Calculated properties

crystal  space group  system  functional  remark  result
Sn3TiSSe7  Cm  -  r2SCAN+rVV10  -  bulk modulus K 31 GPa
rhombohedral CrP2Se6  R3  under biaxial strain of +3% in the (0001) plane  r2SCAN+rVV10  -  cell length a 6.342 Å; lattice constant c 19.71 Å; theoretical density 4.265 g/cm³; avg. NN distance rNN 2.243 Å; distance from phosphorus to the closest atom in its first coordination shell 2.181 Å; longest P–neighbour distance in the first coordination sphere 2.215 Å
tetragonal Sr2Sc2O5  P4/mmm  lattice fixed to that of Sr2Lu2O5  DFT (r2SCAN)  doubtful  hole effective mass (harmonic mean over directions) 1.259 mₑ
Cr2TaNbC4  R3m  R3m order with 30% unlike pairs  DFT (PBEsol)  -  formation energy -0.23 eV/atom